Compound, Symmetry, Functional, Energy offset between the first and second valence bands [eV]
C16H18N4O4, P-1, r2SCAN+rVV10, 0.17
monoclinic Sn4O(PO4)2, "P2_1/c, monoclinic", r2SCAN meta-GGA, 0.00
RbHCl, P21/c, r2SCAN+rVV10, 0.00
monoclinic K6H3ClF2, "C2/m, monoclinic", r2SCAN meta-GGA, 0.00
NaCaGeBr5, C2/c, r2SCAN+rVV10, 0.08
orthorhombic MgTlSb, "Pnma, orthorhombic", r2SCAN+rVV10, 0.20
triclinic C14H10S5, "P-1, triclinic", r2SCAN+rVV10, 0.00
rhombohedral silicon phosphide, "R-3m, rhombohedral", r2SCAN+rVV10, 1.60
tetragonal Tl2UF8, "I4/mmm, tetragonal", r2SCAN meta-GGA, 0.26
AlF3, Pm-3m, r2SCAN meta-GGA, 0.00
SrPrIO6, P-31c, r2SCAN meta-GGA, 0.00
tetragonal RbMgBi, "P4/nmm, tetragonal", r2SCAN+rVV10, 0.00
LaIn2AlS6, C2/c, r2SCAN+rVV10, 0.13
orthorhombic KNa5Se3, "Cmcm, orthorhombic", r2SCAN+rVV10, 0.00
C7H8O2, P21/c, r2SCAN+rVV10, 0.00
monoclinic K6Br3Cl2F, "C2/m, monoclinic", r2SCAN+rVV10, 0.00
trigonal AlPaTiO6, "P-31c, trigonal", r2SCAN meta-GGA, 0.20
trigonal KNaTeCl6, "P312, trigonal", r2SCAN+rVV10, 0.81
Ca(N2H4)2(BH4)2, C2/m, r2SCAN+rVV10, 0.01
KMgAlF6, Imma, r2SCAN meta-GGA, 0.00
tetragonal NaBaSeF, "P4/nmm, tetragonal", r2SCAN+rVV10, 0.00
monoclinic TlBeCl3, "C2/m, monoclinic", r2SCAN+rVV10, 0.22
triclinic C20H14N2, "P-1, triclinic", r2SCAN+rVV10, 0.56
tetragonal AgBiCr4O14, "I4, tetragonal", r2SCAN meta-GGA, 0.10